DFT results

* Fr2PtH2 (francium platinum hydride) (I4/mmm): PBEsol V/N 26.0 Å³/atom
* TaCo5Al4 (P4/mmm), (110) surface, 7.9 Å film: r²SCAN work function 4.69 eV
* Ge4 Se3 Sn1 Te2 (P1), neutral germanium-on-tellurium antisite defect (Ge_Te) (3-fold site), 30-atom supercell: HSE06 theoretical largest energy gap near the Fermi level 0.393 eV, theoretical energy separation between the highest filled and lowest empty states 0.000 eV
* Al-Mo compound Al2Mo5 (R-3m): HSE06 V/N 15.3 Å³/atom
* CaVO2 (calcium vanadium oxide) (C2/m): r²SCAN maximum site-projected spin moment 2.290 Bohr magnetons
* As1 Sb3 Sc6 Se2(0 1 0) (C2/m), 17.7 Å thick film: PBEsol surface formation energy 1.02 J m-2
* CsCl-type RuSi (Pm-3m), lead-on-ruthenium substitution (Pb_Ru), Pb doping level: 12.5%: optB88-vdW DOS near EF (about ±0.4 eV) 0.621 states/eV per atom
* Mg-Y-Au compound Mg3Y2Au4, (10-10) film, about 8 Å thick, orientation given in the ordered crystal's axes, with palladium in place of the outermost gold: HSE12 work function 3.14 eV
* Cr-Pd compound Cr3Pd2 (I4/mmm), (1 1 0) surface, 5.9 Å thick film: LDA (remark: doubtful) magnetic moment 0.63 μB/atom
* Ca2LaAu2, (101) film, about 8 Å thick (on the ordered crystal's own axes), with Sr for the outermost Ca: rMS-RPBEl DOS near EF (about ±0.2 eV) 0.840 states/eV per atom
* Ag-Cu-Al compound AgCuAl3 (P-3m1), (10-10) surface, 11.0 Å thick film: SevenNet-l3i5 (machine-learned potential) surface formation energy 1.09 J m-2
* NiGe2 (nickel germanide) (Fm-3m), neutral carbon interstitial (C_i), Ni-rich environment, 24 atoms per supercell: MACE-MPA-0 (machine-learned potential) energy of formation 3.32 eV